[HSE06-D3(BJ)//r²SCAN+rVV10] Cl-Si(100) surface (2×1, 1 Cl on each dimer atom), etch step (*Si)2(*SiCl)CCl → the surface without it + CCl2(g) (CCl2 leaving, with its neighbour's Cl; C in place of the reacting Si atom), 1.18 nm² cell (remark: r2SCAN+rVV10 missed its lab check on barriers; a spin crossing wasn't calculated; for the first to leave a perfect terrace; its electronic state is in doubt; the products lie above the transition state; the saddle covers only part of the step): ΔE‡ = 5.08 eV
[LDA on r²SCAN+rVV10 geometries] isolated slab with 6 metal-atom layers built from bulk P42/nmc HfO2 in the (101) orientation, indexed on a 3.6 × 3.6 × 5.2 Å cell, with 2 H2O taken up on each face, doped with 1 Si for Hf per 45 Å² cell, dopants in the middle layers (remark: not checked against measurements): energy to dissolve Si, consuming low cristobalite and producing monoclinic HfO2 = 0.594 eV per Si
[ωB97X-D3(BJ)] TS of the ligand exchange WBr5(g) + SiH2I2(g) → WBr4I(g) + SiH2BrI(g), doublet path: unsigned imaginary frequency νi = 87 cm⁻¹, net charge of the first reactant fragment from Hirshfeld population analysis = 0.01 e, sum of atomic spin populations over the first reactant = 0.96
[r²SCAN+rVV10//rev-vdW-DF2] ZrF4* + H* → ZrF3* + HF* at the Si-terminated (021) facet of ZrSi2, Miller indices referred to axes c < a < b (remark: the same calculation in rev-vdW-DF2 missed its lab check; the path's real top is probably higher; only an estimate, as no saddle converged): barrier height from the separately adsorbed reactants = 2.13 eV
[PBE0-D3(BJ)/SMD//B3LYP-D4] aqueous cleavage of the B-O bond of [BF3-OH]⁻ by HF with H3O⁺, 3 further explicit waters, etchant at 1 mol/L, its parts already together, direct path with no adduct (remark: this method missed its lab check): common logarithm of the transition-state theory (TST) rate per bond per second with 1 molar pre-associated etchant at 25 °C = -3.8
[PBEsol ΔSCF on r²SCAN+rVV10 geometries] (101) surface of α-cristobalite SiO2 with a single-silanol density of 4.9 nm⁻², O atom (in C9H22O4V; bonded to C and V; one of 3 alike) of the adsorbed product of the step O-H* + VO(OiPr)3 → O-V(OH)(OiPr)3*, coverage 0.61 per nm² (remark: not checked against measurements; the product may have lower forms): core-level O 1s binding-energy shift (relative to O bonded to C and V in gaseous VO(OiPr)3) = 0.33 eV
[G0W0@ωB97X-D3(BJ)//ωB97X-D3(BJ)] gaseous AsMe2(NHtBu), name: (tert-butylamino)dimethylarsine: binding energy of the occupied level numbered 1 from the HOMO, degenerate sets counted once = 8.7 eV, binding energy of the occupied level numbered 2 from the HOMO, degenerate sets counted once = 11.1 eV, binding energy of the occupied level numbered 3 from the HOMO, degenerate sets counted once = 11.5 eV, binding energy of the occupied level numbered 4 from the HOMO, degenerate sets counted once = 12.1 eV, binding energy of the occupied level numbered 5 from the HOMO, degenerate sets counted once = 13.1 eV, binding energy of the occupied level numbered 6 from the HOMO, degenerate sets counted once = 13.8 eV
[r²SCAN+rVV10] non-polar Pbcn phase of HfO2 with 6.25% of the cations replaced by Ti, clamped to the polar phase's (001) plane at 0% biaxial strain, in its own lowest orientation, one quasi-random Hf30Ti2O64 cell: Q_Bader(Ti), mean = 2.38 e, Q_Bader(Hf), mean = 2.74 e, Q_Bader(O), mean = -1.36 e